formula  symmetry  functional  result
Sr3CaN2Cl2  #8  DFT-r2SCAN  mean Sr Bader volume 18.6 Å3; mean Ca Bader volume 14.0 Å3; mean N Bader volume 22.3 Å3; mean Cl Bader volume 30.9 Å3
MoBr4  Cmc21  r²SCAN+U+rVV10  mean Mo Bader volume 14.1 Å3; mean Br Bader volume 32.8 Å3
Ta4Mn3Fe  #47  DFT-r2SCAN  mean Ta Bader volume 14.5 Å3; mean Mn Bader volume 13.8 Å3; mean Fe Bader volume 13.9 Å3
SrSnSb  #63  r²SCAN+rVV10  mean Sr Bader volume 22.1 Å3; mean Sn Bader volume 32.4 Å3; mean Sb Bader volume 47.5 Å3